DFT results

PBE predicts that MnNbP2 (manganese niobium phosphide) (space group P-3m1, No. 164) has a net spin moment of 0.5 Bohr magnetons per atom.